hafnium telluride (HfTe2) (P-3m1, no. 164), two-dimensional (2D) nanosheet, 2-layer slab by PBEsol → mean density of states in a window of roughly ±0.2 eV centred on E_F 0.242 states/eV per atom
Ag3Zn (Pm-3m), (111) surface, 11.5 Å film by vdW-DF → mean density of states in a window of roughly ±0.2 eV centred on E_F 0.322 states/eV per atom
NbBSi2 (R3m, no. 160) by PBE → mean density of states in a window of roughly ±0.2 eV centred on E_F 0.406 states/eV per atom, mean magnitude of the group velocity on the Fermi surface 5.370 10⁵ m/s
bcc Fe(110) (Im-3m, no. 229), film thickness 4.0 Å by PBE → mean density of states in a window of roughly ±0.2 eV centred on E_F 1.170 states/eV per atom, DOS spin polarization near E_F -54.90 %, maximum site-projected spin moment 2.585 μB
thallium indium gallium carbide (Tl3InGa2C3) (P-62m, no. 189), (10-10) slab, film thickness 16.0 Å by PBEsol → mean density of states in a window of roughly ±0.2 eV centred on E_F 0.213 states/eV per atom
intermetallic CoIr2(001) (C2/c, no. 15), film thickness 8.6 Å by r2SCAN → mean density of states in a window of roughly ±0.2 eV centred on E_F 1.154 states/eV per atom, DOS spin polarization near E_F -16.85 %
rock-salt YO by LDA → mean density of states in a window of roughly ±0.2 eV centred on E_F 0.404 states/eV per atom, mean magnitude of the group velocity on the Fermi surface 8.473 10⁵ m/s
ZrSnSe2Te2 (Pm, no. 6), two-dimensional (2D) nanosheet, 1-layer by r2SCAN → mean density of states in a window of roughly ±0.2 eV centred on E_F 0.244 states/eV per atom
titanium platinum silicide (TiPtSi2) (Pmc2_1, no. 26), (010) slab, film thickness 4.7 Å by r2SCAN → mean density of states in a window of roughly ±0.2 eV centred on E_F 0.636 states/eV per atom
L11 NiCu(11-20), film thickness 5.0 Å by PBEsol → mean density of states in a window of roughly ±0.2 eV centred on E_F 1.234 states/eV per atom, DOS spin polarization near E_F -66.43 %, maximum site-projected spin moment 0.526 μB
intermetallic InSn(110) (P4/mmm, no. 123), film thickness 9.4 Å by PBE → mean density of states in a window of roughly ±0.2 eV centred on E_F 0.596 states/eV per atom
NbMoCN(11-20) (P3m1, no. 156), film thickness 5.9 Å by r2SCAN → mean density of states in a window of roughly ±0.2 eV centred on E_F 0.372 states/eV per atom
intermetallic RhPt (P4/mmm, no. 123) by PBE → mean density of states in a window of roughly ±0.2 eV centred on E_F 1.683 states/eV per atom, mean magnitude of the group velocity on the Fermi surface 4.343 10⁵ m/s
L21 VMn2Al(110), film thickness 6.1 Å by PBEsol (remark: doubtful) → mean density of states in a window of roughly ±0.2 eV centred on E_F 0.960 states/eV per atom, DOS spin polarization near E_F -22.98 %, maximum site-projected spin moment 2.295 μB
CsCl-type HfCo by PBEsol (remark: not the ground state) → mean density of states in a window of roughly ±0.2 eV centred on E_F 0.974 states/eV per atom, mean magnitude of the group velocity on the Fermi surface 3.603 10⁵ m/s, DOS spin polarization near E_F -8.73 %, maximum site-projected spin moment 0.747 μB
alpha-Bi(11-20), film thickness 9.2 Å by WC (remark: doubtful) → mean density of states in a window of roughly ±0.2 eV centred on E_F 0.240 states/eV per atom